First-principles data

| Compound | Symmetry | System | Method | Result |
|---|---|---|---|---|
| LiAg$_{2}$P$_{3}$S$_{9}$ | C2/m, monoclinic | substitutional Si on the P site (SiP) | the study of a defect (r2SCAN+rVV10, against HSE06's band edges) | defect formation enthalpy at mid-gap E$_{F}$ under the growth conditions most favourable to the defect 0.29 eV |
| Ni$_{5}$Te$_{3}$ | Pmmn, orthorhombic | - | r2SCAN | magnetic moment per atom 0.00 μB per atom |
| Ra3Ga3NbSi2O14 | P321 | - | r2SCAN | volumetric mass density 6.13 g/cm^3; energy relative to competing phases -15 meV atom⁻¹; E$_{coh}$ 5.80 eV per atom |
| Mg2WMoN4 | Pbcm | - | HSE06 | calculated direct band gap 2.04 eV |
| RuIrF$_{6}$ | R$\bar{3}$, rhombohedral | (0001) slab, slab: large | the study of adsorption in HSE06 (starting from r2SCAN's structures) | E$_{ads}$(H) from HSE06 -0.88 eV |
| Ba$_{10}$As$_{2}$Se$_{7}$ | P2$_{1}$/c, monoclinic | - | r2SCAN | volumetric mass density 4.79 g/cm^3; energy relative to competing phases 27 meV atom⁻¹; E$_{coh}$ 4.40 eV per atom |
| PbPtI$_{6}$ | P$\bar{3}$1c, trigonal | - | r2SCAN+rVV10 | shear elastic modulus 4 GPa; modulus of elasticity in tension 11 GPa |
| Mg$_{5}$Zn$_{3}$WSi$_{3}$O$_{17}$ | P1, triclinic | - | HSE06 | calculated energy gap 4.76 eV |